rock-salt mercury telluride by r²SCAN+rVV10 -> R(450 nm) 71 %, R(550 nm) 62 %, R(633 nm) 54 %, R(650 nm) 53 %
La₄OSb₂ [I4/mmm] by r²SCAN+rVV10 -> antimony 5p occupation number per atom 3.7, centroid of the occupied Sb 5p PDOS (EF = 0) -2.64 eV, oxygen 2p occupation number per atom 4.6, centroid of the occupied O 2p PDOS (EF = 0) -5.41 eV
Cl₁₂Na₃Sn₄ [Im-3] by r²SCAN+rVV10 -> Fermi-level DOS including spin-orbit effects 0.17 per eV per atom
HMgTe [C2/m] by r²SCAN+rVV10 -> electron effective mass 0.48 m_e